Computed values

BN, Zr migration by the interstitial mechanism, zinc-blende, charge +4 by DFT (r2SCAN) (remark: In r2SCAN a form with the displaced host atom further from the guest, or the host further rearranged, lies up to 0.6 eV below the lowest compact form; this method missed its lab check) -> migration energy barrier for 3D percolation 3.83 eV
AlAs (F-43m), V migration by the interstitial mechanism, zinc-blende, charge +2, unpaired electrons: 3 by hybrid DFT (HSE06) -> migration energy (Em) for three-dimensional transport 1.80 eV
3C-SiC, P_i migration, 3+ charge state by DFT (r2SCAN) (remark: In r2SCAN a form with the displaced host atom further from the guest, or the host further rearranged, lies up to 0.5 eV below the lowest compact form) -> migration energy (Em) for three-dimensional transport 1.73 eV
monoclinic ZrO2, Sn_i migration, 4+ charge state by RPA+ on r²SCAN's orbitals (remark: this method missed its lab check) -> migration energy along the [1 0 1] direction 2.36 eV
rock-salt ScSe (Fm-3m, no. 225), Se_i migration, path: the easiest by r²SCAN on a learned potential's paths -> diffusion energy barrier 0.08 eV
bixbyite Y2O3, migration of the Cl_O–V_O pair, 3+ charge state by RPA+ on r²SCAN's orbitals (remark: this method missed its lab check) -> migration energy barrier for 3D percolation 1.87 eV
ZnSe (F-43m), Si migration by the vacancy mechanism, zinc-blende, on Zn's site, paired with a vacancy of Zn, charge 0 by hybrid DFT (HSE06) -> migration energy (Em) for three-dimensional transport 2.24 eV, highest saddle-point energy for solute jumps 2.24 eV
AlN, Ca migration by the interstitial mechanism, wurtzite, charge +2 by DFT (r2SCAN) (remark: this method missed its lab check) -> migration energy barrier Em within the (0 0 1) plane 0.72 eV
garnet Y3Al5O12, Sn_i migration, 4+ charge state by DFT (r2SCAN) (remark: r2SCAN's barrier changed by -0.30 eV from the smaller supercell to the larger, so it may not be converged in the cell's size; In r2SCAN a form with the displaced host atom further from the guest, or the host further rearranged, lies up to 0.2 eV below the lowest compact form) -> migration energy (Em) for three-dimensional transport 1.94 eV
FeB-type TiSi (Pnma, no. 62), vacancy-mediated Si self-diffusion, path: the easiest by r²SCAN on a learned potential's paths -> diffusion energy barrier 0.74 eV
α-quartz GeO2, migration of the C_O–V_O pair, 2- charge state by DFT (r2SCAN) -> migration energy along [0 0 1] 2.76 eV, highest saddle-point energy for solute jumps 2.54 eV, upper limit of the migration energy for three-dimensional diffusion 3.38 eV
zinc-blende GaSb, Si_i migration, neutral charge state by RPA+ on r²SCAN's orbitals -> migration energy barrier for 3D percolation 0.45 eV
Zr6C3O2 (C2/m), O migration by the vacancy mechanism, path: the easiest by r²SCAN on a learned potential's paths -> diffusion energy barrier 2.30 eV
Li4Ta3NbO12 (R3, no. 146), Li_i migration, ion charge: 1, path: the easiest by r²SCAN on a learned potential's paths -> diffusion energy barrier 0.78 eV
β-Ga2O3, C_i migration, 4+ charge state by RPA+ on r²SCAN's orbitals (remark: this method missed its lab check) -> migration energy along the [0 1 0] direction 1.44 eV
InGaAs2, Fe migration by the interstitial mechanism, ordered zinc-blende, charge +1, unpaired electrons: 3 by DFT (r2SCAN) (remark: The search reached its limit of time before it had tried every likely hop, so a lower path is likelier than usual) -> migration energy barrier Em within the (0 0 1) plane 0.35 eV